Computed values

TiSi2O6 (No. 5) / PET-OMat-S (machine-learned potential) / cell volume per atom: 15.4 A^3/atom
PdIn4 (No. 68) / PBE / cell volume per atom: 24.6 A^3/atom